{"compound": "Cu₂GeSe₂S", "space_group": "#9", "system": "(110) surface", "method": "r²SCAN", "surface energy per unit area [J/m²]": 0.40}
{"compound": "Ti₂Sn₃O₁₀", "space_group": "#35", "system": "(010) surface", "method": "r²SCAN", "surface energy per unit area [J/m²]": 0.94}
{"compound": "Ni₅InAl₂", "space_group": "#65", "system": "(131) surface, spin polarization neglected", "method": "r²SCAN", "surface energy per unit area [J/m²]": 1.84}
{"compound": "Ag₁₆CuZn₇Sn₈Te₈S₂₄", "space_group": "#8", "system": "(021) surface", "method": "r2SCAN+rVV10", "surface energy per unit area [J/m²]": 0.58}
{"compound": "Ti5Ga4", "space_group": "P63/mcm", "system": "(0001) surface", "method": "r²SCAN", "surface energy per unit area [J/m²]": 1.83}
{"compound": "Cu2Ga2Se3S", "space_group": "C2", "system": "(20-1) surface", "method": "r²SCAN", "surface energy per unit area [J/m²]": 0.49}
{"compound": "Nb₄O₅", "space_group": "#137", "system": "(110) surface", "method": "r²SCAN", "surface energy per unit area [J/m²]": 1.86}
{"compound": "A15 Nb₃Si", "space_group": "#223", "system": "(211) surface", "method": "r²SCAN", "surface energy per unit area [J/m²]": 2.11}
{"compound": "SrPd₂Ag₃", "space_group": "#191", "system": "(101̄1) surface", "method": "r²SCAN", "surface energy per unit area [J/m²]": 1.08}
{"compound": "NdIr₂", "space_group": "#227", "system": "(210) surface", "method": "GGA-PBEsol", "surface energy per unit area [J/m²]": 2.17}
{"compound": "ordered In₀.₅Al₀.₅N", "space_group": "#156", "system": "(101̄1) surface", "method": "r²SCAN", "remark": "may be polar", "surface energy per unit area [J/m²]": 1.94}
{"compound": "ZrTa₂C₂", "space_group": "#166", "system": "(011̄8) surface", "method": "r²SCAN", "surface energy per unit area [J/m²]": 2.60}
{"compound": "Sc₄AgCd₃", "space_group": "#123", "system": "(110) surface", "method": "r²SCAN", "surface energy per unit area [J/m²]": 1.25}
{"compound": "Rb₃PS₄", "space_group": "#62", "system": "(010) surface", "method": "r2SCAN+rVV10", "surface energy per unit area [J/m²]": 0.31}
{"compound": "SbAsSe₃", "space_group": "#14", "system": "(010) surface", "method": "r²SCAN", "surface energy per unit area [J/m²]": 0.06}
{"compound": "MgCd₂S₃", "space_group": "#36", "system": "(110) surface", "method": "r²SCAN", "surface energy per unit area [J/m²]": 0.49}
{"compound": "MgNiGe₂O₆", "space_group": "#146", "system": "(101̄4) surface", "method": "r2SCAN+U", "surface energy per unit area [J/m²]": 1.38}
{"compound": "La₂SnSe₅", "space_group": "#55", "system": "(041) surface", "method": "r2SCAN+rVV10", "surface energy per unit area [J/m²]": 0.71}
{"compound": "Zr₂In₃", "space_group": "#83", "system": "(210) surface", "method": "r2SCAN+rVV10", "surface energy per unit area [J/m²]": 1.46}
{"compound": "Sc₃Pd₂In₃", "space_group": "#189", "system": "(213̄1) surface", "method": "r²SCAN", "surface energy per unit area [J/m²]": 1.32}
{"compound": "delafossite CoPtO₂", "system": "(101̄1) surface, spin polarization neglected", "method": "r²SCAN", "surface energy per unit area [J/m²]": 2.24}
{"compound": "Cs₂LiLuCl₆", "space_group": "#225", "system": "(111) surface", "method": "r²SCAN", "remark": "may be polar", "surface energy per unit area [J/m²]": 0.44}
{"compound": "Sc4Te2Se", "space_group": "R-3m", "system": "(10-17) surface", "method": "r²SCAN", "surface energy per unit area [J/m²]": 0.36}
{"compound": "Mg₃In₂Ge₃", "space_group": "#62", "system": "(102) surface", "method": "GGA-PBEsol", "surface energy per unit area [J/m²]": 0.62}
{"compound": "PN9S", "space_group": "P21/c", "system": "(100) surface", "method": "r2SCAN+rVV10", "surface energy per unit area [J/m²]": 0.09}
{"compound": "Ti₃PtC₂", "space_group": "#194", "system": "(0001) surface", "method": "r²SCAN", "surface energy per unit area [J/m²]": 2.03}
{"compound": "La3Cu2", "space_group": "I4/mmm", "system": "(001) surface", "method": "r²SCAN", "surface energy per unit area [J/m²]": 0.68}
{"compound": "ordered MnGe₀.₀₆₂₅Si₀.₉₃₇₅O₃", "space_group": "#1", "system": "(1̄11) surface", "method": "r2SCAN+U", "surface energy per unit area [J/m²]": 0.86}
{"compound": "Y₁₇InIr₆O₃₆", "space_group": "#1", "system": "(001) surface", "method": "r²SCAN", "surface energy per unit area [J/m²]": 1.31}
{"compound": "CuAs2O6", "space_group": "C2/m", "system": "(111) surface", "method": "r²SCAN", "surface energy per unit area [J/m²]": 0.79}
{"compound": "TiW₂O₈", "space_group": "#13", "system": "(100) surface", "method": "r²SCAN", "surface energy per unit area [J/m²]": 0.41}
{"compound": "Sc₂TeS₂", "space_group": "#71", "system": "(103) surface", "method": "r2SCAN+rVV10", "surface energy per unit area [J/m²]": 0.63}